First-principles data

## In0.108Al0.892P (F-43m), random alloy
r2SCAN+rVV10 results
mixing enthalpy: 4.1 meV per atom
regular-solution coefficient of the mixing energy: 0.085 eV per shared site
density ρ: 2.68 g/cm³
(V − V_Vegard)/V_Vegard: -0.2 %